Calculated properties

SrPbTi2O6 (Imm2), -1.5% uniaxial strain along [001] by PBE -> calculated band gap 2.3 eV [experiment: Pb0.5Sr0.5TiO3 (alloy): optical gap = 3.55 eV (film)]
GeSiO4 (P21/c), +1.5% uniaxial strain along [001] by PBE+D3 -> calculated band gap 2.9 eV
CdGe2ZnO4 (No. 99), at a pressure of 3 GPa by TPSS -> calculated band gap 0.0 eV
Co3Ag3Sn2 (No. 160), NSP calculation by LDA -> calculated band gap 0.0 eV
Nb2Mo2SSe7 (No. 156), (0001) biaxial strain, ε = +0.5% by PBE+D3(BJ) -> calculated band gap 0.0 eV
SbBN2 (No. 187) by LDA -> calculated band gap 0.0 eV
MnFe2Pd9 (No. 123), fixed MnFe2Ni9 cell by AM05 -> calculated band gap 0.0 eV
h-BN by GW (G₀W₀@LDA) -> calculated band gap 5.0 eV [experiment: band gap = 6.4 eV (hexagonal, approximate)]
VMoN2 (P3m1) by revPBE -> calculated band gap 0.0 eV
Pb2MgH6 (I4/mmm) by PBEsol -> calculated band gap 0.0 eV
GeSi2N4 (No. 9), (010) biaxial strain, ε = -1% by HSE06@PBE -> calculated band gap 4.7 eV
Fe4Co3Pt (No. 123) by LDA -> calculated band gap 0.0 eV
CuO (No. 131), at a pressure of 6 GPa by PBE -> calculated band gap 0.0 eV
Bi2Sb4Se6Te3, two-dimensional structure by PBE0@PBE -> calculated band gap 1.7 eV
Ga4TeSe2S (No. 156) by PBE+D3(BJ) -> calculated band gap 0.4 eV
MoReTe4 (No. 187) by LAK -> calculated band gap 0.0 eV